Simulation summary

α-Al2O3 (space group R-3c), Hf on Al's site next to interstitial O, charge +2, spin 1/2, about C1 symmetry, nucleus: O with 4 Al at 1.87 to 2.03 Å, 3.55 Å from the atom with the most spin by PBEsol on HSE06 geometries -> isotropic hyperfine interaction with the oxygen-17 nucleus -3.57 MHz, anisotropic ¹⁷O hyperfine coupling constant b (A∥ = a + 2b) -3.86 MHz, quadrupolar coupling constant χ of oxygen-17 2.16 MHz, Voronoi spin population of the atom 0.023 electrons
hafnium oxide (HfO2) (space group No. 29), Al_Hf–F_O, charge +1, spin 1/2, on the O site with 3 Hf at a mean 2.10 Å, about C1 symmetry, nucleus: O with 3 Hf at 2.01 to 2.21 Å, 2.78 Å from the atom with the most spin by PBEsol on HSE06 geometries (remark: a lower, rearranged state exists; the electron may be partly the host's own) -> isotropic hyperfine interaction with the oxygen-17 nucleus -4.82 MHz, anisotropic ¹⁷O hyperfine coupling constant b (A∥ = a + 2b) -7.67 MHz, quadrupolar coupling constant χ of oxygen-17 1.52 MHz, Voronoi spin population of the atom 0.048 electrons